DFT results

amorphous SiO₂ with Si-bound CH₃ groups at an areal density of 4.1 nm⁻², HfCl4 adsorbed, surface cell area 1.45 nm² by transition-state theory on r2SCAN+rVV10 (remark: not checked against measurements; one patch of a glass that a learned potential made; the slab may have a lower form) => Arrhenius activation energy for molecular desorption (250 °C) 0.83 eV, log10 of the prefactor of molecular desorption in s⁻¹ at 250 °C 16.8, common logarithm of k_des in s⁻¹ for the molecularly adsorbed species leaving intact at 150 °C 6.9, common logarithm of k_des in s⁻¹ for the molecularly adsorbed species leaving intact at 250 °C 8.8, common logarithm of k_des in s⁻¹ for the molecularly adsorbed species leaving intact at 350 °C 10.1, common logarithm of k_des in s⁻¹ for the molecularly adsorbed species leaving intact at 450 °C 11.0
amorphous HfO2 with 6.7 OH per nm², tetrakis(dimethylamido)hafnium adsorbed on a full inhibitor layer of 1,2,4-triazole (bound by triazole + OH* → C2H2N3* + H2O; 4.2 per nm²), 1.19 nm² cell by transition-state theory on ωB97M-V//r2SCAN+rVV10 (remark: not checked against measurements; one patch of a glass that a learned potential made; with estimated vibrations) => Arrhenius activation energy for molecular desorption (250 °C) 1.42 eV, common logarithm of k_des in s⁻¹ for the molecularly adsorbed species leaving intact at 150 °C 5.1, common logarithm of k_des in s⁻¹ for the molecularly adsorbed species leaving intact at 250 °C 8.4, common logarithm of k_des in s⁻¹ for the molecularly adsorbed species leaving intact at 350 °C 10.5